First-principles data

As vacancy near the interface of Al2O3 on cation-terminated In0.5Ga0.5As(001), site 4.9 Å inside In0.5Ga0.5As from interface 1, where the upper (001) face of In0.5Ga0.5As, terminated by cations, meets Al2O3, with 2 Ga and 2 In nearest neighbours; r2SCAN meta-GGA (remark: one site in one model; one charge is only metastable; not converged with the cell's size; the same calculation in HSE06 missed its lab check); (+3/+2) charge transition level above the VBM of In0.5Ga0.5As -0.25 eV